Q: What does DFT (r2SCAN) give for an O atom (bonded to 4 In; 2.85 Å from the defect) at interstitial H (charge +1; as a hydroxyl; nearest metals In at 2.6 Å, In at 2.6 Å, In at 2.6 Å, In at 2.8 Å and Zn at 2.8 Å) in amorphous InZnO_x (In/Zn = 5/1) (remark: not checked against measurements; a learned potential made the glass; includes a lasting rearrangement of the glass; without the cell's charged background, about 0.2 eV higher per unit of positive charge; with the core hole its sign may differ)?
A: The initial-state ΔBE(O 1s) vs. the O mean in the defect-free film is 0.09 eV and the initial-state O 1s core-level binding energy shift relative to the same atom in the defect-free structure is -0.21 eV.